First-principles data

(001)-oriented polar orthorhombic Hf₀.₅Zr₀.₅O₂ (space group Pca2_1) between short-circuited (110)-oriented molybdenum electrodes, 8 cation planes thick, ordered alloy, bcc Mo strained to fit the film, abrupt single-domain model, polarization counted from cubic fluorite, polarized from bottom to top, with one O vacancy between cation planes 5 and 6 from the bottom, on a site that is fourfold in the bulk, one per 79 Å², neutral cell, planes counted from the interface that the polarization points away from by r2SCAN+rVV10 (remark: not checked against measurements) => band shift due to the defect at cation plane 7, relative to EF 0.01 eV, band shift due to the defect at cation plane 8, relative to EF 0.01 eV
a shorted capacitor of polar (Pca21) Hf0.5Zr0.5O2 (001) between RuAl(110) electrodes, 8 cation planes thick, ordered alloy, CsCl-type RuAl strained to fit the film, abrupt single-domain model, polarization counted from cubic fluorite, polarized from bottom to top, with one O moved from the film's outermost layer into the electrode at the top interface, one per 79 Å², neutral cell, planes counted from the interface that the polarization points away from by r2SCAN+rVV10 (remark: not checked against measurements) => band shift due to the defect at cation plane 7, relative to EF -0.09 eV, band shift due to the defect at cation plane 8, relative to EF 0.01 eV